Calculated properties

crystal  space group  theory  result
C16H15N3O  P-1  r2SCAN+SOC  valence spin splitting 0.00 meV; valence spin splitting coefficient α 0.00 eV Å; conduction spin splitting 0.00 meV; conduction spin splitting coefficient α 0.00 eV Å
C14H8Cl2O2  P2/c  r2SCAN+rVV10  mean electron effective mass 7.00 electron masses